DFT results

Crystal, Symmetry, Case, Functional, Remark, Result
CuHg2BS4(100), No. 82, 5.4 Å thick film, GGA-PBEsol, -, IP 5.5 eV
GdS2(001), No. 14, 7.8 Å thick film, HISS, -, max. atomic spin moment ms 7.004 μB
HfTi3Ni4Si4, No. 215, -, GGA-PBEsol, doubtful, total (electronic + ionic) dielectric constant 27
Fe3Co2Ni, No. 156, -, MEAM (force field), not the ground state, isotropic shear modulus μ (Hill approximation) 67.67 GPa; E_VRH 182.2 GPa; elastic constant C11 301.5 GPa; elastic constant C12 145.1 GPa; elastic constant C13 134.8 GPa; elastic constant C33 344.3 GPa